Crystal & Space group & System & Functional & Remark & Surface formation energy [J/m2] \\
\hline
Ti$_5$MoMn$_6$(001) surface & Immm, orthorhombic & 18.7 Å slab & DFT (r2SCAN) & doubtful & 1.7 \\
BaYAgSe3 & Cmcm & (110) surface, 4.0 Å film & DFT (LDA) & doubtful: it includes the strain energy of another functional's geometry & 0.8 \\
Sc$_2$SiTe(10$\bar{1}$0) surface & R$\bar{3}$m, rhombohedral & 5.7 Å slab & PET-MAD-S 1.6 (machine-learned potential) & - & 1.2 \\
ZrAg$_2$In(110) surface & P4mm, tetragonal & 9.0 Å slab & DFT (LDA) & doubtful: it includes the strain energy of another functional's geometry & 1.5 \\
TiPd2In & P63/mmc & (10-10) surface, 7.6 Å film & DFT (PBEsol) & - & 1.8 \\
CdInPSe(11$\bar{2}$0) surface & R3m, rhombohedral & 6.3 Å slab & vdW-DF & doubtful: it includes the strain energy of another functional's geometry & 0.5 \\
C40 CrSi$_2$(0001) surface & - & 10.5 Å slab & SevenNet-l3i5 (machine-learned potential) & - & 1.4 \\
ZrCoGe(010) surface & Pnma, orthorhombic & 5.8 Å slab & r2SCAN+rVV10 & - & 2.4 \\
Cd4SnS5 & I4/mmm & (001) surface, 13.6 Å film & rev-vdW-DF2 & doubtful: it includes the strain energy of another functional's geometry & 0.5 \\
MgZrIrAl(110) surface & F$\bar{4}$3m, cubic & 6.8 Å slab & vdW-DF3-opt1 & doubtful: it includes the strain energy of another functional's geometry & 1.7 \\
La5As4S & I4/mmm & (110) surface, 6.1 Å film & r2SCAN+D4 & - & 0.7 \\
Au$_3$In$_2$Bi$_2$(001) surface & C2/m, monoclinic & 17.2 Å slab & HSE12s & doubtful: it includes the strain energy of another functional's geometry & 0.2 \\